Simulation summary

Calculations on Ir3Zn intermetallic (space group P63/mmc) with r²SCAN yield a cell volume per atom of 14.1 Å3/atom.